clean (2 × 1) Si(001) surface, band of the twist of SiH2 bonded to C and Si (one mode per cell) at the reacting site after the step Si2H6(g) → Si2H5* + H* (at the two atoms of one dimer (bare Si and bare C)), 2.4 nm² supercell
functional: DFT-PBEsol
remark: not checked against measurements; the product may have lower forms; rough, from few k-points
IR band intensity per simulation cell (sum over both field directions parallel to the surface): 300 km/mol

α-cristobalite SiO₂(101) slab bearing 4.9 single silanols (≡Si-OH) per square nanometer of surface, band of the Si-H stretch of SiH3 bonded to O (the lower in wavenumber of 2 such; one mode per cell) at the reacting site before the step O-SiH3* + H2O → O-SiH2(OH)* + H2 (earlier: SiH3(NiPr2) binds at O-H and loses NiPr2 as HNiPr2), 1.6 nm² supercell
functional: DFT-PBEsol
remark: not checked against measurements
infrared band strength per cell for out-of-plane polarisation: 1.0 km/mol

β-Si3N4(0001) with 6.0 NH2 and 6.0 NH per nm², band of the scissor of NH2 bonded to Si (9 modes per cell), 1.5 nm² cell
functional: DFT-PBEsol
remark: not checked against measurements; rough, from few k-points
IR band intensity per simulation cell (sum over both field directions parallel to the surface): 33 km/mol